compound; symmetry; system; functional; E_f [eV]
Zn2V3O8; C2/m; neutral Zn vacancy, Zn-rich; r2SCAN+U; 2.72
InSc2; P63/mmc; neutral V(Sc) defect, Wyckoff position 2c at (1/3, 2/3, 0.25), Sc-rich limit; r²SCAN; 1.57